DFT results

formula, symmetry, functional, result
Ba6RhAgAu2, R3, r2SCAN meta-GGA, bare plasma frequency ωpl 1.69 eV; √⟨v_F²⟩ 3.02 ×10⁵ m/s; interconnect figure of merit ρλ 55.4 ×10⁻¹⁶ Ω m²; lowest plasma frequency ωp 1.50 eV; Drude plasma energy (maximum over directions) 2.02 eV; ρ0λ along the best axis 41.4 ×10⁻¹⁶ Ω m²
orthorhombic Y2PtSe, Cmcm, r2SCAN meta-GGA, "unscreened plasma energy of the conduction electrons 3.15 eV; minimum principal-axis bare plasma energy ħω_p,min 1.77 eV; lowest plasmon energy 15.29 eV; solar absorptance at zero transmittance 54 %; visible transmittance T_vis at a film thickness of 10 nm 46 %; width of the hyperbolic region 0.00 eV"